Simulation summary

## NH2/NH-terminated amorphous Si3N4 after structural rearrangement, one impact of a neutral 50 eV Ar atom, incident along the normal, on a line that passes 1.12 Å from N 4.2 Å below the top and 0.41 Å from Si 5.2 Å below the top, slab at 0 K, depths below the host's highest atom, negative above it
r2SCAN molecular dynamics results
remark: one trajectory, not a mean; a learned potential made the glass
E_k(slab) after 26.2 fs: 0.65 eV
E_k(slab) after 31 fs: 5.13 eV
E_k(slab) after 36.7 fs: 14.05 eV
E_k(slab) after 59.3 fs: 15.53 eV
E_k(slab) after 186.7 fs: 10.18 eV
E_k(slab) after 312.6 fs: 8.41 eV

## pristine Mo(110), one impact of a neutral 25 eV Ar atom, incident along the normal, on a line that passes 1.56 Å from Mo at the top and 1.68 Å from Mo at the top, slab at 0 K, depths below the host's highest atom, negative above it
r2SCAN molecular dynamics results
remark: one trajectory, not a mean
E_k(slab) after 493.4 fs: 5.42 eV

## free sheet of graphene, one impact of a neutral 35 eV Ar atom, incident along the normal, on a line that passes 1.10 Å from C at the top and 1.11 Å from C at the top, slab at 0 K, depths below the host's highest atom, negative above it
r2SCAN molecular dynamics results
remark: one trajectory, not a mean
E_k(slab) after 62.1 fs: 15.62 eV
E_k(slab) after 86.9 fs: 16.86 eV
E_k(slab) after 110.3 fs: 18.34 eV
E_k(slab) after 151 fs: 15.98 eV

## p(2×2)-reconstructed Si(100) (initially bare, buckled dimers) after an uptake of 10.2 Cl atoms nm⁻², one impact of a neutral 25 eV Ar atom, incident along the normal, aimed at a point 0.1 Å from the highest atom, which is Cl, on a line that passes 0.10 Å from Cl 1.0 Å above the top and 1.68 Å from Si at the top, slab at 0 K, depths below the host's highest atom, negative above it
r2SCAN molecular dynamics results
remark: one trajectory, not a mean
E_k(slab) after 86.1 fs: 11.91 eV
E_k(slab) after 127 fs: 7.92 eV
E_k(slab) after 211 fs: 7.41 eV
E_k(slab) after 295 fs: 8.52 eV
E_k(slab) after 337 fs: 9.53 eV
E_k(slab) after 421 fs: 8.21 eV

## pristine Pt(111), one impact of a neutral 6.8 eV Xe atom, incident at 45° from the normal, on a line that passes 1.59 Å from Pt at the top and 1.69 Å from Pt at the top, slab at 0 K, depths below the host's highest atom, negative above it
r2SCAN molecular dynamics results
remark: one trajectory, not a mean
E_k(slab) after 113.7 fs: 0.45 eV
E_k(slab) after 136.4 fs: 1.39 eV
E_k(slab) after 193.3 fs: 1.20 eV
E_k(slab) after 246.8 fs: 0.86 eV
E_k(slab) after 299.8 fs: 1.03 eV
E_k(slab) after 353.2 fs: 1.55 eV

## adsorbate-free monoclinic HfO2(-111), one impact of a neutral 50 eV Ar atom, incident along the normal, aimed at a point 0.1 Å from the highest atom, which is O, on a line that passes 0.10 Å from O at the top and 1.82 Å from Hf 0.9 Å below the top, slab at 0 K, depths below the host's highest atom, negative above it
r2SCAN molecular dynamics results
remark: one trajectory, not a mean
E_k(slab) after 0.8 fs: 0.00 eV
E_k(slab) after 5 fs: 0.00 eV
E_k(slab) after 9.2 fs: 0.04 eV
E_k(slab) after 13.6 fs: 1.65 eV
E_k(slab) after 19.2 fs: 10.49 eV
E_k(slab) after 20.4 fs: 12.78 eV

## bare W(100), one impact of a neutral 15 eV He atom, incident along the normal, on a line that passes 0.42 Å from W at the top and 1.76 Å from W 1.5 Å below the top, slab at 0 K, depths below the host's highest atom, negative above it
r2SCAN molecular dynamics results
remark: one trajectory, not a mean
E_k(slab) after 0.5 fs: 0.00 eV
E_k(slab) after 2.9 fs: 0.00 eV
E_k(slab) after 5.3 fs: 0.00 eV
E_k(slab) after 7.8 fs: 0.00 eV
E_k(slab) after 10.5 fs: 0.19 eV
E_k(slab) after 11.9 fs: 0.64 eV

## amorphous SiO2 with 1.4 free OH groups per nm², one impact of a neutral 25 eV Ar atom, incident along the normal, aimed at a point 0.1 Å from the highest Si atom, on a line that passes 1.28 Å from O at the top and 1.96 Å from H 0.1 Å above the top, slab at 0 K, depths below the host's highest atom, negative above it
r2SCAN molecular dynamics results
remark: one trajectory, not a mean; a learned potential made the glass
E_k(slab) after 1.2 fs: 0.00 eV
E_k(slab) after 7.1 fs: 0.00 eV
E_k(slab) after 13.1 fs: 0.05 eV
E_k(slab) after 19.4 fs: 1.23 eV
E_k(slab) after 28.3 fs: 7.78 eV
E_k(slab) after 49.3 fs: 11.06 eV

## pristine Cu(111), one impact of a neutral 75 eV Ar atom, incident along the normal, aimed at a point 0.1 Å from the highest Cu atom, on a line that passes 0.10 Å from Cu at the top and 1.36 Å from Cu 2.1 Å below the top, slab at 0 K, depths below the host's highest atom, negative above it
r2SCAN molecular dynamics results
remark: the pseudopotentials make the closest collision's repulsion too high; one trajectory, not a mean
E_k(slab) after 0.7 fs: 0.00 eV
E_k(slab) after 4.1 fs: 0.00 eV
E_k(slab) after 7.5 fs: 0.00 eV
E_k(slab) after 10.9 fs: 0.00 eV
E_k(slab) after 14.5 fs: 0.49 eV
E_k(slab) after 17 fs: 12.53 eV

## pristine Si0.5Ge0.5(100) in the p(2×2) asymmetric-dimer configuration, one impact of a neutral 25 eV Ar atom, incident along the normal, on a line that passes 0.68 Å from Ge 4.4 Å below the top and 1.25 Å from Si 5.8 Å below the top, slab at 0 K, depths below the host's highest atom, negative above it
r2SCAN molecular dynamics results
remark: one trajectory, not a mean
E_k(slab) after 38.1 fs: 0.64 eV
E_k(slab) after 45.3 fs: 1.11 eV
E_k(slab) after 54.7 fs: 5.47 eV
E_k(slab) after 94 fs: 13.89 eV
E_k(slab) after 215.2 fs: 6.90 eV
E_k(slab) after 359.2 fs: 4.15 eV

## single MoS2 sheet, one impact of a neutral 35 eV Ar atom, incident along the normal, aimed at a point 0.1 Å from the middle of the widest gap between the top atoms, on a line that passes 1.73 Å from S at the top and 1.87 Å from S at the top, slab at 0 K, depths below the host's highest atom, negative above it
r2SCAN molecular dynamics results
remark: one trajectory, not a mean
E_k(slab) after 345 fs: 13.21 eV

## (100) face of MgO with no adsorbed species, one impact of a neutral 35 eV Ar atom, incident along the normal, on a line that passes 1.09 Å from O at the top and 1.11 Å from Mg at the top, slab at 0 K, depths below the host's highest atom, negative above it
r2SCAN molecular dynamics results
remark: the total energy wasn't well conserved; one trajectory, not a mean
E_k(slab) after 0.7 fs: 0.00 eV
E_k(slab) after 5.5 fs: 0.00 eV
E_k(slab) after 10.4 fs: 0.00 eV
E_k(slab) after 15.2 fs: 0.02 eV
E_k(slab) after 20.3 fs: 0.58 eV
E_k(slab) after 24.6 fs: 4.95 eV